Simulation summary

crystal; space group; functional; absorption cross section per unit volume of a small sphere in water from 400 to 700 nm [μm²/μm³]; absorption cross section per unit volume of a small sphere in water from 700 to 1350 nm [μm²/μm³]
Ca2MgS4Y; P2/m, No. 10; r2SCAN; 4.1; 29